At the EAM (force field) level, PdCo₂Pt₃Ni₂ (space group P4mm, no. 99) shows an average volume per atom of 12.8 A^3/atom.